{"compound": "α-GaN", "system": "As substituting for N, charge state +1, 1 unpaired electron", "method": "r²SCAN + T-matrix", "remark": "not checked against measurements; the defect's scattering is probably a little low; a charged defect's resonance can depend on the cell's size; leaves out scattering by the defect's spin or reorientation; rough, as its electronic state depends on the k-points; sensitive to a small gap between the defect's levels", "f_res,min from the phonon scattering phase shifts, sharp or broad resonance [THz]": 3.2}
{"compound": "β-Ga2O3", "space_group": "C2/m", "system": "H interstitial, defect charge of +1", "method": "HSE06 (partly with r²SCAN force constants) + T-matrix", "remark": "not checked against measurements; the defect's scattering is probably a little low; a charged defect's resonance can depend on the cell's size", "f_res,min from the phonon scattering phase shifts, sharp or broad resonance [THz]": 5.2}